Computed values

PtFe2Ni (R-3m)
functional: MACE-MPA-0 (machine-learned potential)
average volume per atom: 13.1 A^3/atom

B2BaC2 (I4/mcm, tetragonal)
functional: r2SCAN meta-GGA
average volume per atom: 13.3 A^3/atom

Ba4O3 (P-43m, cubic), (111) biaxial strain, ε = +1.2%
functional: HSE06 hybrid DFT
average volume per atom: 32.0 A^3/atom

ThSiSe (I4/mmm), +1.5% shear strain between [110] and [001]
functional: DFT (PBEsol)
lowest zone-center optical phonon frequency (negative if imaginary): -149.9 cm^-1